| formula | symmetry | system | theory | remark | ω_max(Γ) [1/cm] |
|---|---|---|---|---|---|
| Mo5W3 | P4/mmm | at the lattice parameters of W3Cr5 | DFT-r2SCAN | without LO-TO splitting | 330 |
| Cs3H2F | Immm | - | r²SCAN+D3(BJ) | without LO-TO splitting | 629 |
| CdPb4STe4 | R-3m | (0001) biaxial strain, ε = -0.8% | DFT-HSE06 | without LO-TO splitting | 193 |
| Ba2SnTe3 | P-3m1 | - | PET-OMat-S (machine-learned potential) | without LO-TO splitting | 119 |
| Ag3Rb3Sb2 | R-3m | - | DFT-r2SCAN | without LO-TO splitting | 197 |
| Cd2BaRb2O4 | C2/m | - | DFT-HSE06 | without LO-TO splitting | 480 |
| SnLi2O3 | Cmmm | uniaxial [100] strain of -1.2% | PET-OMat-S (machine-learned potential) | without LO-TO splitting | 617 |
| Ag2ZnSiS2Se2 | Fmm2 | - | DFT-HSE06 | without LO-TO splitting | 478 |
| Mo4CoNb | Cmm2 | - | PET-MAD-S 1.6 (machine-learned potential) | without LO-TO splitting | 228 |
| Ni2Ge | P6_3/mmc | under biaxial strain of +2% in the (0001) plane, other dimensions fixed | DFT-PBEsol | without LO-TO splitting | 266 |
| WH | P6_3/mmc | - | DFT (LDA) | without LO-TO splitting | 1068 |
| PbGeSi4 | Cm | - | PET-OMat-S (machine-learned potential) | without LO-TO splitting | 481 |